tetragonal Co3Al2Si [P4/mmm]
functional: r²SCAN
wavenumber of the lowest-lying optical phonon at the Brillouin zone centre (negative if imaginary): 158.6 1/cm

monoclinic Au2Al2Se3Te [C2]
functional: DD-r²SCANH
calculated smallest direct gap: 2.119 eV